Simulation summary

Q: What does r²SCAN give for monoclinic SnBeLiPN4 (Pc)?
A: The net magnetic moment is 0.00 μB/atom.